Simulation summary

r2SCAN meta-GGA gives the bcc Ta(110)/fcc Cu(111) interface (most stable of 3 small samples, stacked bottom to top, 10:14 surface unit cells, max. strain 1.6%, 9° twist between close-packed directions, the two interfacial planes randomly intermixed (~50% of atoms exchanged)) (remark: the mixing is imposed, and needn't be stable) a Bader charge per area on the lower Ta (positive = electron loss) of 8.3 e/nm² and a Q_Bader/A of the upper Cu of -8.3 e/nm².